First-principles data

crystal & system & method & remark & log10 of the first-order rate constant for barrier crossing in 1/s at 100 °C & log10 of the first-order rate constant for barrier crossing in 1/s at 200 °C & log10 of the first-order rate constant for barrier crossing in 1/s at 300 °C & log10 of the first-order rate constant for barrier crossing in 1/s at 400 °C \\
\hline
amorphous SiO2 with 4.1 OH per nm² & reaction O-H* + O-B(OEt)2* → (O)2B(OEt)* + EtOH (later ligand exchange; following O-H* + B(OEt)3 → O-B(OEt)2* + EtOH; the grafted B is bonded to one O of the surface), 1.45 nm² cell & transition-state theory on HSE06-D3(BJ)//r2SCAN+rVV10 with a CCSD(T) cluster correction & r2SCAN+rVV10 missed its lab check on barriers; one patch of a glass that a learned potential made & -1.5 & 1.2 & 2.9 & 4.1 \\